Q: What does HSE06 give for the $\mathrm{F_{O}}$–$\mathrm{Ti_{Hf}}$ complex in ferroelectric orthorhombic hafnia (charge +2, spin 1/2, on the O site with 3 Hf at a mean 2.10 Å, about C1 symmetry, nucleus: O with 1 Ti at 2.10 Å, 2 Hf at 2.16 to 2.33 Å and 1 O at 2.23 Å, with the most spin) (remark: the electron may be partly the host's own)?
A: The ¹⁷O A$_{iso}$ is -62.4 MHz, the ¹⁷O dipolar hyperfine coupling T (A∥ = a$_{iso}$ + 2T) is -93.4 MHz, the electric quadrupole interaction constant eQV_zz/h of O-17 is -8.65 MHz, the quadrupolar asymmetry parameter η$_{Q}$ is 0.11, the spin-up minus spin-down electron count in the atom's Voronoi cell is 0.595 electrons and the site-projected net spin of s character (PAW sphere) is 0.012 electrons.